Calculated properties

OsPt$_{3}$Si$_{4}$Y$_{2}$ (space group P-4m2, No. 115), +1.2% equibiaxial strain in (001) by PBEsol -> calculated band gap 0.00 eV
F$_{6}$MgMnRb$_{2}$ (space group P4/mmm, No. 123), +0.5% equibiaxial strain in (001) by PBEsol (remark: not the ground state) -> calculated band gap 2.06 eV
GeLaMn$_{2}$Si (space group I4mm, No. 107), +0.5% equibiaxial strain in (001) by PBEsol+DMFT -> calculated band gap 0.00 eV
Al$_{5}$GdNi$_{2}$ (space group Immm, No. 71) by MACE-MPA-0 (machine-learned potential) -> mean atomic volume 16.5 A^3/atom
FeNi$_{2}$S$_{4}$ (space group C2/m, No. 12) by SevenNet-l3i5 (machine-learned potential) (remark: doubtful: the cell is unstable against strain in DFT) -> bulk modulus B 97 GPa
AlRh$_{2}$Ti (space group Fm-3m, No. 225) by MACE-MPA-0 (machine-learned potential) -> bulk modulus B 194 GPa
Br$_{2}$Cl$_{2}$CsLu (space group R3m, No. 160) by MACE-MPA-0 (machine-learned potential) (remark: without LO-TO splitting) -> highest-frequency Γ mode without LO–TO splitting 235 cm⁻¹
Al$_{2}$Cu$_{2}$Te$_{6}$Zn (space group P1, No. 1) by TM (remark: doubtful: it includes the strain energy of another functional's geometry) -> formation energy per atom -0.17 eV/atom